Task: estimate the r2SCAN result for PbRu4SnZr2 (P4/mmm).
Answer: formation energy -0.49 eV/atom

Q: What does r2SCAN give for Co16Ga15Mo16 (I-43m)?
A: The formation energy is 0.01 eV/atom.

Q: What does r2SCAN+rVV10 give for GaO8Ti2V (Cmce)?
A: The formation energy is -2.86 eV/atom.

Q: What does r2SCAN+rVV10 give for Be4SSe4Zn (P21)?
A: The formation energy is -0.95 eV/atom.

Task: estimate the r2SCAN+rVV10 result for Ag8Cd3MnS4Sn4Te12 (Pm).
Answer: formation energy -0.27 eV/atom

Q: What does r2SCAN give for MnFeNi4Rh2 (I4/mmm)?
A: The formation energy is -0.15 eV/atom.

Q: What does r2SCAN+U give for BaK2O16P4V2 (C2/m)?
A: The formation energy is -2.67 eV/atom.

Task: estimate the r2SCAN result for CoScCrO4 (P4122).
Answer: formation energy -2.57 eV/atom

Task: estimate the r2SCAN result for Sr2HfTiO6 (P21/c).
Answer: formation energy -3.56 eV/atom

Q: What does r2SCAN+rVV10 give for ORb2 (P-3m1)?
A: The formation energy is -1.06 eV/atom.
In experiments on ORb2 (antifluorite, Fm-3m), the formation enthalpy is -330 kJ/mol, or -1.14 eV/atom (298 K).

Q: What does r2SCAN+rVV10 give for NaPSn (R-3m)?
A: The formation energy is -0.27 eV/atom.

Q: What does r2SCAN+rVV10 give for Ge2Rb2Se5 (I-42m)?
A: The formation energy is -0.77 eV/atom.

Task: estimate the r2SCAN+rVV10 result for KSbO3 (R-3).
Answer: formation energy -1.83 eV/atom

Task: estimate the r2SCAN result for O14Ru3TiTl4 (R-3m).
Answer: formation energy -1.31 eV/atom

Task: estimate the r2SCAN+U result for Ba7BiCu4Ir4O24 (P42).
Answer: formation energy -1.78 eV/atom

Task: estimate the r2SCAN+rVV10 result for C9GeSi8 (P3m1).
Answer: formation energy -0.24 eV/atom

Task: estimate the PBEsol result for BiGeN2Zr6 (Pmmn).
Answer: formation energy -1.18 eV/atom

Q: What does r2SCAN+U give for Hf11NiO24 (P-1)?
A: The formation energy is -3.59 eV/atom.

Task: estimate the r2SCAN result for Be3Te4Zn (P-43m).
Answer: formation energy -0.47 eV/atom

Q: What does r2SCAN give for CSi (P-3m1) (spin-unpolarized)?
A: The formation energy is -0.23 eV/atom.
Experiment gives CSi (phase not stated) a formation enthalpy of -65.3 kJ/mol, or -0.338 eV/atom (298 K, marked uncertain).

Q: What does r2SCAN+rVV10 give for NbSe6Sn3Ta2 (P63)?
A: The formation energy is -0.70 eV/atom.

Task: estimate the r2SCAN result for As2BFe6 (P-62m).
Answer: formation energy -0.07 eV/atom

Task: estimate the r2SCAN result for NaO2Sb (C2/c).
Answer: formation energy -1.62 eV/atom

Task: estimate the r2SCAN+rVV10 result for Ac4O5S (P-3m1).
Answer: formation energy -3.55 eV/atom